1. single In adatom on free-standing pristine monolayer 1H-WSe2 under 4% biaxial tensile strain, at the relaxed adatom position: r2SCAN+rVV10 (remark: the spin state depends on the k-mesh) Hirshfeld moment of In 0.00 μB, net spin moment 1 μB